PBEsol predicts that the (110) surface plane of CsCl-type iron monoaluminide (slab thickness = 6.1 Å) has a net magnetic moment of 0.83 μB per atom.
PBEsol predicts that Pd$_6$ZnHg [P$\bar{6}$m2] (remark: doubtful: it includes the strain energy of another functional's geometry) has an energy of mixing from Pd3Zn and Pd3Hg in the P63/mmc structure of 19.25 meV/atom.
Experimentally, B (phase not stated) has a work function of 4.5 eV (photoelectric). r2SCAN gives the (0001) surface plane of alpha-elemental boron [R$\bar{3}$m] (slab thickness = 4.2 Å) a work function of 5.23 eV.
rev-vdW-DF2 predicts that a neutral $\mathrm{H_{i}}$ center in Nb$_2$GaC (niobium gallium carbide) [P6$_3$/mmc] (32-atom supercell) has a density of states within about 0.4 eV of the Fermi level of 0.374 states/eV per atom.